{"formula": "YAl2", "sg": "Fd-3m", "case": "v_Y-N_i pair", "xc": "RPBE + defect scattering theory", "remark": "not checked against measurements", "specific residual resistivity (dilute limit) [μΩ cm per at.%]": 60.6}